Simulation summary

compound & space group & case & theory & density of states within about 0.2 eV of the Fermi level [states/eV per atom] & largest spin moment on one atom [μB] & largest orbital moment on one atom, in size [μB] \\
\hline
ReCl6 & P-31m & +2% biaxial strain in the (0001) plane & PBEsol+SOC & 0.688 & 0.580 & 0.186 \\